DFT results

trigonal HfTi<sub>3</sub>Ga<sub>2</sub> (space group P-3m1) by MACE-MPA-0 (machine-learned potential) -> lowest optical-branch frequency at the BZ center (negative for an imaginary mode) 86.26 cm^-1
Ba4PN (space group P2/m) by DFT (PBEsol) -> lowest optical-branch frequency at the BZ center (negative for an imaginary mode) 35.79 cm^-1
rhombohedral KMg<sub>4</sub>Sb<sub>3</sub> (space group R-3m), (0001) biaxial strain, ε = +1% by hybrid DFT (HSE06) -> lowest optical-branch frequency at the BZ center (negative for an imaginary mode) 48.68 cm^-1
CuNbO3 (space group C2/m), -3% biaxial strain in the (100) plane by DFT (r2SCAN) -> lowest optical-branch frequency at the BZ center (negative for an imaginary mode) 39.41 cm^-1
cubic MoRuNiAl (space group F-43m), in the TiRuNiAl lattice by DFT (r2SCAN) -> lowest optical-branch frequency at the BZ center (negative for an imaginary mode) 151.0 cm^-1
monoclinic PtAu<sub>2</sub> (space group C2/m), ε_[100] = +2.4%, uniaxial by DFT (r2SCAN) -> lowest optical-branch frequency at the BZ center (negative for an imaginary mode) 71.02 cm^-1
tetragonal Ba<sub>4</sub>CaS<sub>5</sub> (space group I4/mmm) by PET-OMat-S+D3(BJ) (machine-learned potential) -> lowest optical-branch frequency at the BZ center (negative for an imaginary mode) 26.69 cm^-1
hexagonal ScPtP (space group P-6m2) by DFT (PBEsol) -> lowest optical-branch frequency at the BZ center (negative for an imaginary mode) 76.12 cm^-1
cubic NiSiP (space group F-43m) by DFT (LDA) -> lowest optical-branch frequency at the BZ center (negative for an imaginary mode) 231.8 cm^-1
SnPb2SiO8 (space group Cmmm) by PET-OMAD-S (machine-learned potential) -> lowest optical-branch frequency at the BZ center (negative for an imaginary mode) 60.36 cm^-1
tetragonal SbSO (space group I4/mmm), ε_[110] = +1%, uniaxial by AM05 -> lowest optical-branch frequency at the BZ center (negative for an imaginary mode) 31.96 cm^-1
B3P2Sb (space group P3m1) by DFT (r2SCAN) -> lowest optical-branch frequency at the BZ center (negative for an imaginary mode) 129.5 cm^-1, directionally averaged lattice thermal conductivity κ<sub>L</sub> at 300 K 140.9 W/m-K, κ<sub>L</sub> perpendicular to c at 300 K 172.9 W/m-K, κ<sub>L</sub> along the c axis at 300 K 76.97 W/m-K, mean κ<sub>lat</sub> of the monoisotopic crystal at T = 300 K 162.5 W/m-K